Calculations on Mg2SnS4 (space group P-3m1) with DFT (LDA) yield a m_e* of 0.23 m₀.

Calculations on Ru2CuAl (space group P2/m) with MACE-MPA-0 (machine-learned potential) yield a lowest q = 0 optical phonon frequency ν_opt (minus sign if imaginary) of 63.31 1/cm.

With DFT-HSE06, we obtain for PrRhSi (space group P4/nmm) (fixed PrCoSi cell) a calculated electronic band gap of 0.00 eV.

Calculations on Mo6SnPb (space group Pm-3) with PET-OMAD-S (machine-learned potential) (remark: without LO-TO splitting) yield a highest-frequency Γ mode without LO–TO splitting of 240 1/cm.

Calculations on CaIn2GeCl6 (space group R3) with DFT-HSE06 yield a calculated direct gap E_g,dir of 4.390 eV.

With DFT-PBEsol, we obtain for Fe2Mn2Pd3 (space group R3m) (remark: not the ground state) an atomic volume of 13.5 Å³ per atom.

With DFT-HSE06, we obtain for Os2Sb2TeS (space group P-1) (-3.6% uniaxial strain along [010]) a calculated direct gap E_g,dir of 1.365 eV.

Calculations on Au3Cu2 (space group P-3m1) with DFT-PBEsol yield an atomic volume of 16.0 Å³ per atom.